Calculated properties

When a silicon channel with an a-Hf0.8B0.2O1.9 dielectric is calculated with r2SCAN with hybrid band edges (remark: a learned potential made the glass; this method failed its lab check), the electron barrier height is 1.719 eV and the hole barrier height is 3.484 eV.

We ran r2SCAN with HSE06 band edges on LaPt5 on aluminum phosphide (110) (remark: this method failed its lab check) and found that its barrier height ΦBn is 0.85 eV and its barrier height ΦBp is 1.41 eV.

We ran r2SCAN+rVV10 with HSE06 band edges on Pbcn W2C(101) on P-3m1 HfS2(0001) (remark: this method failed a lab check: a barrier's change between two metals on one substrate) and found that its barrier height ΦBn is 0.37 eV and its barrier height ΦBp is 1.48 eV.

When the bismuth(0001) [R-3m]/aluminum carbide (0001) [R-3m] interface is calculated with r2SCAN+rVV10 with HSE06 band edges (remark: this method failed a lab check: a barrier's change between two metals on one substrate), the barrier height ΦBn is 1.17 eV and the barrier height ΦBp is 0.97 eV.